Computed values

formula & symmetry & functional & theoretical bandgap [eV] \\
\hline
Cs$_{2}$Pu$_{3}$O$_{8}$(TeO$_{3}$)$_{2}$ & P$\bar{1}$ & DFT-HSE06 & 2.8 \\